cubic W (space group Im-3m), Mo randomly substituted for W, 25.0 per 100 lattice sites
functional: PBEsol
root-mean-square displacement of the atoms from their lattice sites: 0.00 Å
largest principal strain against the perfect crystal at equal volume (in any cell, uncertain by up to 2 points): 0.1 %